{"compound": "Ru(0001), with a quarter layer of O in hcp hollows (2×2)", "system": "surface Ru atom (bonded to H, O and 9 Ru; 1.1 Å below the adsorbate-free surface's top heavy atom; one of 3 alike) beside reacted SiH(NMe2)3 (split into C6H18N3Si (on O) and H (on Ru)), coverage 0.99 per nm²", "method": "PBEsol ΔSCF on r2SCAN+rVV10 geometries", "remark": "its lab check passed, but had no case like this; other products may be lower", "Ru 3d5/2 BE (vs. EF, one-point calibration to experiment) [eV]": 280.03, "Ru 3d5/2 binding energy shift relative to the substrate peak [eV]": 0.04}